Simulation summary

| Compound | Space group | System | Theory | Ionization potential [eV] |
|---|---|---|---|---|
| Al2MoO6 | P42/mnm | (001) surface, 12.9 Å film | PBEsol | 5.22 |